| Formula | Space group | Method | Result |
|---|---|---|---|
| trigonal indium plutonium vanadium chloride InPuVCl6 | P-31c | r2SCAN+U | electrons per atom (filled shells, In 5s) 1.9; band centre from the valence band top (filled shells, In 5s) -2.54 eV; electrons per atom (filled shells, In 5p) 0.6; electrons per atom (filled shells, Pu 6d) 1.7; electrons per atom (filled shells, Pu 5f) 5.2; band centre from the valence band top (filled shells, Pu 5f) -1.10 eV |
| triclinic CoGe13Si17P | P1 | r2SCAN meta-GGA | electrons per atom (filled shells, Co 3d) 7.8; band centre from the valence band top (filled shells, Co 3d) -2.18 eV; electrons per atom (filled shells, Ge 4s) 1.3; band centre from the valence band top (filled shells, Ge 4s) -9.28 eV; electrons per atom (filled shells, Ge 4p) 2.7; band centre from the valence band top (filled shells, Ge 4p) -3.70 eV |
| La2P4O13 | C2221 | r2SCAN meta-GGA | electrons per atom (filled shells, La 5d) 1.0; band centre from the valence band top (filled shells, La 5d) -3.13 eV; electrons per atom (filled shells, La 4f) 0.2; band centre from the valence band top (filled shells, La 4f) -2.03 eV; electrons per atom (filled shells, P 3p) 1.1; band centre from the valence band top (filled shells, P 3p) -5.17 eV |
| monoclinic HfZr2Ni2Pt2As4 | Pm | r2SCAN meta-GGA | electrons per atom (filled shells, Hf 5d) 3.0; band centre from the Fermi level (filled shells, Hf 5d) -3.47 eV; electrons per atom (filled shells, Zr 4d) 3.1; band centre from the Fermi level (filled shells, Zr 4d) -3.11 eV; electrons per atom (filled shells, Ni 3d) 8.9; band centre from the Fermi level (filled shells, Ni 3d) -2.39 eV |
| rhombohedral intermetallic Ta3Mo4 | R-3m | r2SCAN meta-GGA | electrons per atom (filled shells, Ta 5d) 3.9; band centre from the Fermi level (filled shells, Ta 5d) -2.23 eV; electrons per atom (filled shells, Mo 4d) 5.3; band centre from the Fermi level (filled shells, Mo 4d) -2.23 eV |
| hexagonal lanthanum platinum aluminum germanide La3PtAl3Ge2 | P-62m | r2SCAN meta-GGA | electrons per atom (filled shells, La 5d) 2.2; band centre from the Fermi level (filled shells, La 5d) -2.55 eV; electrons per atom (filled shells, La 4f) 0.2; band centre from the Fermi level (filled shells, La 4f) -1.96 eV; electrons per atom (filled shells, Pt 5d) 8.9; band centre from the Fermi level (filled shells, Pt 5d) -4.08 eV |
| Y2Pt3AuSi4 | P-4m2 | r2SCAN meta-GGA | electrons per atom (filled shells, Y 4d) 2.2; band centre from the Fermi level (filled shells, Y 4d) -2.84 eV; electrons per atom (filled shells, Pt 5d) 9.0; band centre from the Fermi level (filled shells, Pt 5d) -4.60 eV; electrons per atom (filled shells, Au 5d) 9.5; band centre from the Fermi level (filled shells, Au 5d) -5.83 eV |
| orthorhombic Am2O2(CO3) | Cmcm | r2SCAN meta-GGA | electrons per atom (filled shells, O 2p) 4.7; band centre from the valence band top (filled shells, O 2p) -4.73 eV |
| monoclinic intermetallic Ca3Mg7Ir4 | C2/m | r2SCAN meta-GGA | electrons per atom (filled shells, Ir 5d) 8.9; band centre from the Fermi level (filled shells, Ir 5d) -1.85 eV |
| orthorhombic intermetallic CaAu2Ga | Pnma | r2SCAN meta-GGA | electrons per atom (filled shells, Au 5d) 9.7; band centre from the Fermi level (filled shells, Au 5d) -4.98 eV; electrons per atom (filled shells, Ga 4s) 1.4; band centre from the Fermi level (filled shells, Ga 4s) -6.84 eV; electrons per atom (filled shells, Ga 4p) 2.8; band centre from the Fermi level (filled shells, Ga 4p) -3.27 eV |
| triclinic C11H9Cl2NO5 | P-1 | r2SCAN+rVV10 | electrons per atom (filled shells, N 2p) 3.2; band centre from the valence band top (filled shells, N 2p) -7.01 eV; electrons per atom (filled shells, Cl 3p) 5.1; band centre from the valence band top (filled shells, Cl 3p) -3.62 eV |
| orthorhombic rubidium sodium vanadium telluride RbNaVTe3 | Cmcm | r2SCAN+rVV10 | electrons per atom (filled shells, Te 5p) 4.8; band centre from the valence band top (filled shells, Te 5p) -1.99 eV |
| rhombohedral AcHIBr | R3m | r2SCAN+rVV10 | electrons per atom (filled shells, Ac 6d) 1.8; electrons per atom (filled shells, Ac 5f) 0.4; band centre from the valence band top (filled shells, Ac 5f) -1.17 eV; electrons per atom (filled shells, H 1s) 1.1; band centre from the valence band top (filled shells, H 1s) -1.13 eV; electrons per atom (filled shells, I 5p) 5.2 |
| monoclinic sodium magnesium technetium oxide Na3Mg2TcO6 | C2/m | r2SCAN meta-GGA | electrons per atom (filled shells, Tc 4d) 4.6; band centre from the valence band top (filled shells, Tc 4d) -4.35 eV; electrons per atom (filled shells, O 2p) 5.2; band centre from the valence band top (filled shells, O 2p) -3.37 eV |
| Rb2TlPaBr8 | P2/m | r2SCAN+rVV10 | electrons per atom (filled shells, Pa 5f) 1.6; band centre from the valence band top (filled shells, Pa 5f) -2.64 eV; electrons per atom (filled shells, Br 4p) 5.3; band centre from the valence band top (filled shells, Br 4p) -2.43 eV |
| orthorhombic C6H9NO3 | Pca2_1 | r2SCAN+rVV10 | electrons per atom (filled shells, N 2p) 3.8; band centre from the valence band top (filled shells, N 2p) -4.76 eV |
| orthorhombic barium niobium oxide BaNb2O4 | Pbcm | r2SCAN meta-GGA | electrons per atom (filled shells, Ba 5p) 5.8; band centre from the valence band top (filled shells, Ba 5p) -13.99 eV; electrons per atom (filled shells, Nb 4d) 3.3; band centre from the valence band top (filled shells, Nb 4d) -3.77 eV; electrons per atom (filled shells, O 2p) 4.9; band centre from the valence band top (filled shells, O 2p) -5.62 eV |
| Ba6Ag2As | P21/c | r2SCAN meta-GGA | electrons per atom (filled shells, As 4p) 5.1; band centre from the Fermi level (filled shells, As 4p) -2.04 eV |
| tetragonal intermetallic Zr2Pd2Ag | P4/mbm | r2SCAN meta-GGA | electrons per atom (filled shells, Zr 4d) 3.0; band centre from the Fermi level (filled shells, Zr 4d) -2.41 eV; electrons per atom (filled shells, Pd 4d) 9.2; band centre from the Fermi level (filled shells, Pd 4d) -4.01 eV; electrons per atom (filled shells, Ag 4d) 9.8; band centre from the Fermi level (filled shells, Ag 4d) -4.79 eV |
| NiPd3Ga2 | Ibam | r2SCAN meta-GGA | electrons per atom (filled shells, Ni 3d) 8.9; band centre from the Fermi level (filled shells, Ni 3d) -1.40 eV; electrons per atom (filled shells, Pd 4d) 9.3; band centre from the Fermi level (filled shells, Pd 4d) -2.96 eV; electrons per atom (filled shells, Ga 4s) 1.2; band centre from the Fermi level (filled shells, Ga 4s) -6.96 eV |
| tetragonal intermetallic Ba4Ca5 | I4/mmm | r2SCAN meta-GGA | electrons per atom (filled shells, Ba 5p) 6.0; band centre from the Fermi level (filled shells, Ba 5p) -14.50 eV |
| orthorhombic intermetallic Y2PdAu | Amm2 | r2SCAN meta-GGA | electrons per atom (filled shells, Y 4d) 2.0; band centre from the Fermi level (filled shells, Y 4d) -2.30 eV; electrons per atom (filled shells, Pd 4d) 9.3; band centre from the Fermi level (filled shells, Pd 4d) -3.27 eV; electrons per atom (filled shells, Au 5d) 9.5; band centre from the Fermi level (filled shells, Au 5d) -5.40 eV |
| Ba5SiO4Br6 | C2/c | r2SCAN+rVV10 | electrons per atom (filled shells, Br 4p) 5.8; band centre from the valence band top (filled shells, Br 4p) -1.35 eV |
| triclinic BaTe4Cl6 | P-1 | r2SCAN+rVV10 | electrons per atom (filled shells, Ba 5p) 6.0; band centre from the valence band top (filled shells, Ba 5p) -12.00 eV; electrons per atom (filled shells, Te 5s) 1.9; band centre from the valence band top (filled shells, Te 5s) -10.65 eV; electrons per atom (filled shells, Te 5p) 3.6; electrons per atom (filled shells, Cl 3p) 5.6 |